Simulation summary

Calculations on the Sc$_2$TeS$_2$(103) surface (space group Immm) with r²SCAN yield a surface formation energy of 0.50 J/m². Calculations on the (001) surface of YAlO3 (space group Pnma) with r²SCAN+rVV10 yield a surface formation energy of 2.05 J/m². Calculations on the (0001) surface of CaLa2Co (space group R3m) with r²SCAN yield a surface formation energy of 0.37 J/m². Calculations on the Cu$_{13}$Al$_3$(100) surface (space group P4/mmm) with r²SCAN yield a surface formation energy of 1.73 J/m². With r²SCAN+rVV10, we obtain for the wurtsalt ZnZrN$_2$(10$\bar{1}$3) surface (remark: may be polar) a surface formation energy of 1.88 J/m². With r²SCAN, we obtain for the Li$_2$Ga$_7$(021) surface (space group Cm) (remark: may be polar) a surface formation energy of 0.88 J/m². With r²SCAN, we obtain for the tetragonal tungsten bronze Ba$_3$Nb$_5$O$_{15}$(101) surface a surface formation energy of 1.03 J/m². Calculations on the Heusler Cu$_2$MnSn(331) surface with r²SCAN yield a surface formation energy of 1.04 J/m².